DFT results

Task: estimate the DFT-PBEsol result for K3SbO4 (space group P-43n).
Answer: electron effective mass m* 0.49 m0

Task: estimate the rVV10 result for monoclinic Sn2Be2P3As (space group C2).
Answer: electron effective mass m* 0.32 m0